Simulation summary

At the r2SCAN level, TaGd$_3$O$_7$ (P$\bar{1}$) shows a 11 component of the elastic stiffness tensor in Voigt notation of 284 GPa, a 12 component of the elastic stiffness tensor in Voigt notation of 112 GPa, a 13 component of the elastic stiffness tensor in Voigt notation of 119 GPa, a 22 component of the elastic stiffness tensor in Voigt notation of 245 GPa, a 23 component of the elastic stiffness tensor in Voigt notation of 99.8 GPa and a 33 component of the elastic stiffness tensor in Voigt notation of 301 GPa.

According to r²SCAN+rVV10 shifted to the HSE06 gap, ZnBa$_2$Sb$_2$ (Cmc2$_1$) has a computed absorption edge offset above E$_g$ of 0.25 eV, a direct absorption onset at α = 10 μm⁻¹ of 1.89 eV, a direct-transition absorption coefficient α(589 nm) of 17 per μm and an ideal solar cell efficiency η (thickness L = 0.5 μm, direct absorption) of 22.4 %.